Compound	Space group	Theory	Result	experimental value
tetragonal sodium manganese fluoride NaMn₂F₆	P4₂nm, No. 102	r2SCAN+U	density 3.52 g/cm³	-
CrS	Pbcm	DFT (PBE)	largest atomic moment 2.95 μB; magnetisation 0.00 T; size of the spin polarisation at Fermi level 0.0 %; lead of parallel spins over the best other order -110 meV per magnetic atom	CrS (C2/c): ordered moment 3.4 μB (for Cr, 77 K)
Zn(BF4)2	P-3	AFQMC on the volume (with the RPA's size correction and r2SCAN+rVV10's curve)	volume by AFQMC 12.07 Å³ per atom	-
orthorhombic Li₇AsTe₂	Cmcm, No. 63	r2SCAN+rVV10	volume 19 Å³/atom	-
RaCdTl	P63/mmc	r2SCAN meta-GGA	density 8.30 g/cm³; cohesive energy 1.90 eV/atom; states at Fermi level 0.22 per eV per atom	-
monoclinic Fe₃(H₂PO₄)(PO₄)(OH)₅·H₂O	Cm, No. 8	r2SCAN+rVV10	net moment 0.0 μB/atom	-
tetragonal intermetallic V₇Al₃	I4/m, No. 87	r2SCAN meta-GGA	energy of formation -0.3 eV/atom	-
monoclinic SeO₃Cl₂	Cm, No. 8	r2SCAN+D4	density 2.34 g/cm³; energy above competing phases 212 meV/atom	-
orthorhombic CaMnO₂Cl	Cmcm, No. 63	r2SCAN+U	volume 17 Å³/atom	-
orthorhombic sodium iron chloride NaFeCl₄	Cmcm, No. 63	r2SCAN+rVV10	energy of formation -1.5 eV/atom	-
orthorhombic intermetallic RbPd₂Tl	Cmmm, No. 65	r2SCAN meta-GGA	net moment 0.0 μB/atom	-
trigonal barium beryllium arsenide BaBe₂As₂	P-3m1, No. 164	r2SCAN meta-GGA	volume 21 Å³/atom	-
Ba3Ta2O8	R-3	DFT (PBE)	volume 18 Å³/atom	-
tetragonal sodium thallium telluride Na₂Tl₃Te₃	I-42m, No. 121	r2SCAN meta-GGA	density 6.81 g/cm³; energy above competing phases 64 meV/atom; cohesive energy 2.47 eV/atom; states at Fermi level 0.25 per eV per atom	-
hexagonal intermetallic Au₄In₃Sn₃	P-6m2, No. 187	r2SCAN meta-GGA	density 10.47 g/cm³; energy above competing phases -4 meV/atom; cohesive energy 3.28 eV/atom; states at Fermi level 0.30 per eV per atom	-
K2AlF5	P4/mmm	HSE06 hybrid DFT	calculated band gap 8.8 eV	-
LiZnAl3P4	P-43m	r2SCAN meta-GGA	electronic permittivity by r2SCAN 7.73	-
orthorhombic lanthanum tin arsenide La₃Sn₃As₂	Cmcm, No. 63	r2SCAN meta-GGA	energy of formation -1.1 eV/atom	-
rhombohedral osmium beryllium boride OsBeB₃	R3m, No. 160	DFT (PBE)	density 8.99 g/cm³; energy above competing phases 263 meV/atom; cohesive energy 6.08 eV/atom; states at Fermi level 0.54 per eV per atom	-
tetragonal rubidium titanium molybdenum nitride Rb₂TiMoN₄	I-4, No. 82	DFT (PBE)	volume 19 Å³/atom	-
hexagonal protactinium technetium phosphide PaTcP	P6₃/mmc, No. 194	DFT (PBEsol)	volume 18 Å³/atom	-
trigonal strontium zinc phosphide SrZn₂P₂	P-3m1, No. 164	r2SCAN meta-GGA	volume 20 Å³/atom	-
monoclinic intermetallic V₄Os₂BeAl	Pm, No. 6	r2SCAN meta-GGA	volume 13 Å³/atom	-
monoclinic KAsSeS	Cc, No. 9	HSE06 hybrid DFT	calculated least direct gap 2.17 eV	-